Computed values

r2SCAN predicts that ZrSn₅O₃ in P31m (remark: doubtful) has a DOS near E_F (about ±0.2 eV) of 0.433 states/eV per atom.